DFT results

Si₃Ge:Be (P-4m2, [Be] = 7.5×10²⁰ cm⁻³, 2.08% of Si sites), ordered alloy host, neutral dopants in a periodic supercell, site with 2 Si and 2 Ge neighbors, lattice fixed at undoped r2SCAN values, C2v site, without spin-orbit coupling by TASK on r2SCAN geometries (remark: not checked against measurements; another form is close in energy, and other methods may prefer it) → ratio of free-hole concentration to dopant concentration 2
ZnTe:Na (F-43m, N_Na = 2.8×10²⁰ cm⁻³, 1.56% of Zn sites), periodic impurity array (q = 0), undoped r2SCAN+rVV10 latt. params., w/o SOC by DFT-r2SCAN (remark: not checked against measurements) → ratio of free-hole concentration to dopant concentration 1